Simulation summary

| compound | case | theory | remark | potential energy (relative to the slab at rest and the projectile far away) [eV] |
|---|---|---|---|---|
| clean Cu(111) surface | one impact of a neutral 35 eV Ar atom, incident along the normal, on a line that passes 0.71 Å from Cu at the top and 1.90 Å from Cu at the top, slab at 0 K, at the moment of the greatest force on the projectile | DFT (r2SCAN) | not checked against measurements; one trajectory, not a mean | 18.34 |
| graphite (0001) | one impact of a neutral 5 eV Ar atom, polar angle of incidence 60°, impact parameters of 1.79 Å and 1.37 Å with respect to two first-layer C atoms, surface temperature 0 K, evaluated when the force on the projectile peaks | RPBE on r²SCAN geometries | not checked against measurements; one trajectory, not a mean | 1.16 |